Calculated properties

## ordered Ga0.25Al0.75N (No. 8), Ga-site Cd (site 1 of 2), substitution level 1/4
PBEsol results
total magnetic moment per cell: 0.998 μB
highest spin moment of any atom: 0.180 μB